Computed values

crystal, space group, case, method, remark, surface energy [J/m2], experiment
ZrTiC, R3m, "(11-20) surface, 4.8 Å film", PW91, doubtful: it includes the strain energy of another functional's geometry, 2.62, -
ordered PtGe0.5Si0.5(0 1 0), Pmc21, 6.1 Å film, AM05, doubtful: it includes the strain energy of another functional's geometry, 1.85, -
CaNi2As2, I4/mmm, "(100) surface, 6.2 Å film", DFT (PBE), -, 0.96, -
LiNO2(1 1 0), Imm2, 13.9 Å film, SevenNet-l3i5 (machine-learned potential), -, 0.06, -
Si2CGe, R3m, "(11-20) surface, 10.1 Å film", r2SCAN meta-GGA, "doubtful: the cells may differ in a second way, such as a distortion that only some of them made, so their differences needn't come from the stated change", 0.57, -
HfSnO4, Cmmm, "(100) surface, 13.7 Å film", SevenNet-0+D3(BJ) (machine-learned potential), -, 1.16, -
wurtzite GaP(10-10), P63mc, 10.0 Å film, PET-OMat-S (machine-learned potential), -, 0.64, "GaP (zinc-blende, F-43m): surface energy = 1.9 J/m² ((110) face)"
GaAlNP(11-20), R3m, 3.5 Å film, DFT (PBE), -, 0.39, -
NiZnAl2, P21/m, "(100) surface, 6.2 Å film", BLYP, doubtful: it includes the strain energy of another functional's geometry, 0.79, -
Hf2S(10-10), P63/mmc, 5.8 Å film, DFT (PBE), doubtful: it includes the strain energy of another functional's geometry, 2.17, -
In2GaSbAs2(11-20), P3m1, 8.6 Å film, DFT (PBEsol), -, 0.42, -
Cd3SSe2(0 0 1), Immm, 17.7 Å film, DFT (PBEsol), -, 0.55, -
YRu2Si2(1 0 0), I4/mmm, 4.1 Å film, DFT (PBEsol), -, 2.41, -
C40 TaGe2(0001), -, 4.5 Å film, rVV10, doubtful: it includes the strain energy of another functional's geometry, 1.54, -
Ti3O2, R-3c, "(10-11) surface, 8.4 Å film", PBE+D2, doubtful: it includes the strain energy of another functional's geometry, 2.11, -
PdNi2(11-20), P-3m1, 4.0 Å film, MEAM (force field), -, 1.70, -